DFT results

formula	symmetry	functional	result
AgScSe2	P-3m1	TASK	calculated energy difference ΔE$_g$ between the smallest direct and fundamental band gaps in TASK 0.49 eV
weberite-type Y$_3$TaO$_7$	C222$_1$, No. 20	a fit to the RPA's screening (on r2SCAN's bands)	inverse screening radius 1.42 Å⁻¹
monoclinic Ba$_2$SiSe$_4$	P2$_1$/m, No. 11	r2SCAN	total magnetic moment per atom 0.00 μ_B/atom
HfTa2C2	Immm	r2SCAN	total magnetic moment per atom 0.00 μ_B/atom